According to r2SCAN+rVV10, O2 adsorbate on α-quartz SiO2(0001) with 9.7 F atoms nm⁻² (0.70 intact molecules per nm²) has a slab deformation energy of 0.00 eV, an adsorbate deformation energy of 0.00 eV, an interaction energy between the distorted adsorbate and distorted surface of -0.13 eV, a nonlocal vdW term of the adsorption energy of -0.08 eV, a zero-point vibrational energy difference upon adsorption of 0.02 eV and a highest harmonic vibrational frequency of the adsorbate of 1626 cm⁻¹.

At the r2SCAN+rVV10 level, octafluorocyclobutane adsorbed on hydroxylated monoclinic HfO2(001), with 7.6 bridging OH per nm² (0.95 intact molecules per nm²) shows a slab deformation energy of 0.01 eV, an adsorbate deformation energy of 0.01 eV, an interaction energy between the distorted adsorbate and distorted surface of -0.53 eV and a nonlocal vdW term of the adsorption energy of -0.34 eV.